Computed values

AlFeLa₃S₇ (#173), at 300 kelvin by DFT (r2SCAN) → κL ∥ a (within one 100 nm grain) 0.66 W m-1 K-1, lattice thermal conductivity along the b axis within a single 100 nm grain 0.66 W m-1 K-1, c-axis lattice thermal conductivity of a single 100 nm grain 0.97 W m-1 K-1
BiAlRuO6 (P42nm), at 600 K by DFT (r2SCAN) → κL ∥ a (within one 100 nm grain) 3.8 W m-1 K-1, lattice thermal conductivity along the b axis within a single 100 nm grain 3.8 W m-1 K-1, c-axis lattice thermal conductivity of a single 100 nm grain 4.0 W m-1 K-1
S₃Sc₂ (#62), at 600 kelvin by DFT (r2SCAN) → κL ∥ a (within one 100 nm grain) 1.6 W m-1 K-1, lattice thermal conductivity along the b axis within a single 100 nm grain 1.2 W m-1 K-1, c-axis lattice thermal conductivity of a single 100 nm grain 1.2 W m-1 K-1
fergusonite CeNbO₄, at 300 kelvin by r2SCAN+U → κL ∥ a (within one 100 nm grain) 2.6 W m-1 K-1, lattice thermal conductivity along the b axis within a single 100 nm grain 2.1 W m-1 K-1, c-axis lattice thermal conductivity of a single 100 nm grain 2.8 W m-1 K-1
F₆PdV (#2), at 300 kelvin by r2SCAN+U → κL ∥ a (within one 100 nm grain) 3.5 W m-1 K-1, lattice thermal conductivity along the b axis within a single 100 nm grain 3.6 W m-1 K-1, c-axis lattice thermal conductivity of a single 100 nm grain 4.4 W m-1 K-1
Cu₄NiS₇Si₂ (#1), at 600 kelvin by DFT (r2SCAN) → κL ∥ a (within one 100 nm grain) 1.5 W m-1 K-1, lattice thermal conductivity along the b axis within a single 100 nm grain 1.4 W m-1 K-1, c-axis lattice thermal conductivity of a single 100 nm grain 1.4 W m-1 K-1
O₉P₂V₂ (#60), at 300 kelvin by r2SCAN+U → κL ∥ a (within one 100 nm grain) 4.8 W m-1 K-1, lattice thermal conductivity along the b axis within a single 100 nm grain 4.5 W m-1 K-1, c-axis lattice thermal conductivity of a single 100 nm grain 3.8 W m-1 K-1
BBi₃O₉Te (#173), at 300 kelvin by DFT (r2SCAN) → κL ∥ a (within one 100 nm grain) 1.4 W m-1 K-1, lattice thermal conductivity along the b axis within a single 100 nm grain 1.4 W m-1 K-1, c-axis lattice thermal conductivity of a single 100 nm grain 1.9 W m-1 K-1
AsCu₃S₂Se₂ (#5), at 300 kelvin by DFT (r2SCAN) → κL ∥ a (within one 100 nm grain) 1.8 W m-1 K-1, lattice thermal conductivity along the b axis within a single 100 nm grain 2.0 W m-1 K-1, c-axis lattice thermal conductivity of a single 100 nm grain 2.0 W m-1 K-1
Cd2Mn3O8 (C2/m), at 600 K by r2SCAN+U → κL ∥ a (within one 100 nm grain) 2.9 W m-1 K-1, lattice thermal conductivity along the b axis within a single 100 nm grain 3.8 W m-1 K-1, c-axis lattice thermal conductivity of a single 100 nm grain 4.5 W m-1 K-1
RhPS4 (P-1), at 600 K by r2SCAN+rVV10 → κL ∥ a (within one 100 nm grain) 8.1 W m-1 K-1, lattice thermal conductivity along the b axis within a single 100 nm grain 0.56 W m-1 K-1, c-axis lattice thermal conductivity of a single 100 nm grain 0.73 W m-1 K-1
Ba₂FHI₂ (#115), at 600 kelvin by r2SCAN+rVV10 → κL ∥ a (within one 100 nm grain) 1.1 W m-1 K-1, lattice thermal conductivity along the b axis within a single 100 nm grain 1.1 W m-1 K-1, c-axis lattice thermal conductivity of a single 100 nm grain 0.63 W m-1 K-1
IrSSn (#14), at 600 kelvin by DFT (r2SCAN) → κL ∥ a (within one 100 nm grain) 2.7 W m-1 K-1, lattice thermal conductivity along the b axis within a single 100 nm grain 3.5 W m-1 K-1, c-axis lattice thermal conductivity of a single 100 nm grain 3.1 W m-1 K-1
double perovskite BiLaO₆Sr₂, at 300 kelvin by DFT (r2SCAN) → κL ∥ a (within one 100 nm grain) 1.6 W m-1 K-1, lattice thermal conductivity along the b axis within a single 100 nm grain 1.6 W m-1 K-1, c-axis lattice thermal conductivity of a single 100 nm grain 1.5 W m-1 K-1
Ba2CrWO6 (I4/mmm), at 300 K by r2SCAN+U → κL ∥ a (within one 100 nm grain) 4.2 W m-1 K-1, lattice thermal conductivity along the b axis within a single 100 nm grain 4.2 W m-1 K-1, c-axis lattice thermal conductivity of a single 100 nm grain 2.4 W m-1 K-1
Ga₂Se₂SrTe₂ (#66), at 600 kelvin by r2SCAN+rVV10 → κL ∥ a (within one 100 nm grain) 1.1 W m-1 K-1, lattice thermal conductivity along the b axis within a single 100 nm grain 0.57 W m-1 K-1, c-axis lattice thermal conductivity of a single 100 nm grain 0.47 W m-1 K-1